| crystal | space group | case | method | remark | result |
|---|---|---|---|---|---|
| FeNiSe4 | C2/m, #12 | atomically thin sheet, 2 layers | r2SCAN+rVV10 | - | electron work function 5.30 eV |
| FeCo3Pd3 | Imm2 | (010) surface, 5.3 Å film | PET-OMat-S (machine-learned potential) | - | surface formation energy 1.98 J m-2 |
| MgO4V2 | I41/amd, #141 | Pd substituting for vanadium (Pd(V)), 1 in 8 | r2SCAN-L | - | electronic density of states near the Fermi level (within about 0.4 eV) 0.452 states/eV per atom; degree of spin polarisation around EF 1.14 %; net μ_spin per cell 1.245 μB; highest spin moment of any atom 1.740 μB |
| MgCu2SiS4 | Pmn21 | Sc substituting for Cu, 1 in 8 | r2SCAN+rVV10 | - | net μ_spin per cell 1.952 μB; highest spin moment of any atom 0.582 μB |
| RhSb2Sr6 | P-62m, #189 | - | DFT-PBEsol | - | electronic density of states near the Fermi level (within about 0.2 eV) 0.840 states/eV per atom; Voigt–Reuss–Hill shear modulus 15.64 GPa; Hill-averaged Young's modulus 40.48 GPa; elastic constant C11 54.77 GPa; elastic constant C12 22.37 GPa; elastic constant C13 21.45 GPa |
| NiSi2Zr(001) surface | Cmcm, #63 | 3.8 Å film | HISS | doubtful: it includes the strain energy of another functional's geometry | surface formation energy 1.80 J m-2 |
| Cd5Pb3Se4Sn2Te6 | C2, #5 | - | DFT-PBEsol | - | atomic volume 27.8 A^3/atom |
| Ni4PdPt2 | R3m, #160 | - | PET-OMat-S (machine-learned potential) | without LO-TO splitting | highest phonon wavenumber at q = 0 (without LO–TO splitting) 274 1/cm |
| N3Y4Zn | P63/mmc, #194 | neutral interstitial N (N(i)), 48-atom cell, from the pure elements | r2SCAN+rVV10 | - | formation energy E_f -1.31 eV |
| Al3Cu2Ni2(11-20) surface | R3m, #160 | 6.7 Å film | DFT-r2SCAN | - | theoretical VBM–CBM gap 0.00 eV |
| Ca4Cu2S5O | C2/m | - | DFT-r2SCAN | - | calculated density 3.299 g/cc; average nearest-neighbor distance 2.339 angstrom; unit-cell parameter a 5.760 angstrom; cell length b 14.22 angstrom; lattice constant c 5.756 angstrom; β (conventional cell) 98.09 deg |
| CaPd6Y | P-6m2, #187 | neutral Y vacancy (VY), 48-atom cell | DFT-r2SCAN | - | electronic density of states near the Fermi level (within about 0.4 eV) 0.764 states/eV per atom |
| V4Pd3AuNi16 | P-43m | - | DFT-r2SCAN | - | theoretical VBM–CBM gap 0.00 eV |
| CsSiTe3 | Cc, #9 | Bi substituting for Te (BiTe) (site 2 of 6), 1 in 24 | DFT-PBEsol | doubtful | substitution energy 0.69 eV |
| NbSbSi(101) surface | P4/nmm, #129 | 9.9 Å film | DFT-HSE06 | - | electronic density of states near the Fermi level (within about 0.2 eV) 0.516 states/eV per atom |
| LaNa2S3SbTe | Pm, #6 | - | DFT-r2SCAN | - | compression modulus 37 GPa |